First-principles data

[HSE06 hybrid DFT] monoclinic hafnium dioxide, O_i-Ti_Hf, charge +1, spin 1/2, about C1 symmetry, nucleus: O with 1 O at 1.36 Å, 1 Ti at 2.10 Å and 2 Hf at 2.35 to 2.37 Å, 1.36 Å from the atom with the most spin: ¹⁷O A-tensor eigenvalue of smallest magnitude = 12.4 MHz, ¹⁷O principal hyperfine coupling constant (middle by magnitude) = 18.8 MHz, principal component of A(¹⁷O) with the largest absolute value = -102 MHz, core-polarization contribution to the ¹⁷O isotropic hyperfine coupling constant = 30.4 MHz